Simulation summary

Q: What does transition-state theory on rev-vdW-DF2//r2SCAN+rVV10 give for the reaction N-H* + Mo(cht)(CO)3 → N-Mo(CO)3(cht·H)* (Mo(cht)(CO)3 = tricarbonyl(cycloheptatriene)molybdenum) on amorphous Si3N4 with surface densities of 4.3 NH2 and 4.3 NH per nm² (cell footprint 1.16 nm², gas pressure set to 10 Pa) (remark: this method missed its lab check on sticking probabilities; a higher saddle may lie on the way; a lower path may exist; its edge-sharing tetrahedra may be unusually reactive; one patch of a glass that a learned potential made; the slab has a lower form; with estimated vibrations)?
A: The log10(k/s⁻¹) from the adsorbed state at 250 °C is -3.6.

Q: What does transition-state theory on HSE06-D3(BJ)//r2SCAN+rVV10 give for the reaction O-[C3H9Si]* + HfCp2Cl2 → O-Hf(C5H5)2Cl* + [C3H9Si]Cl (HfCp2Cl2 = dichlorobis(cyclopentadienyl)hafnium) at a full inhibitor layer of (dimethylamino)trimethylsilane (bound by SiMe3(NMe2) + H* → SiC3H9* + C2H7N; 2.8 per nm²), less one molecule per cell, on amorphous SiO2 surface bearing 4.1 OH groups per nm² (cell footprint 1.45 nm², gas pressure set to 10 Pa) (remark: not checked against measurements; a higher saddle may lie on the way; one patch of a glass that a learned potential made; the slab has a lower form; with estimated vibrations)?
A: The log10(k/s⁻¹) from the adsorbed state at 250 °C is -19.6.

Q: What does transition-state theory on optB88-vdW//r2SCAN+rVV10 give for the reaction Mo(MeCp)(CO)2(NO) → Mo(MeCp)(CO)(NO)* + CO (Mo(MeCp)(CO)2(NO) = dicarbonyl(methylcyclopentadienyl)(nitrosyl)molybdenum) at a full inhibitor layer of bis(dimethylamino)dimethylsilane (bound by SiMe2(NMe2)2 + H* → SiC4H12N* + C2H7N; 1.8 per nm²) on amorphous Al2O3 surface bearing 7.2 OH groups per nm² (cell footprint 1.11 nm², gas pressure set to 10 Pa) (remark: not checked against measurements; an unconfirmed saddle; one patch of a glass that a learned potential made; the slab has a lower form; with estimated vibrations)?
A: The log10(k/s⁻¹) from the adsorbed state at 250 °C is -8.3.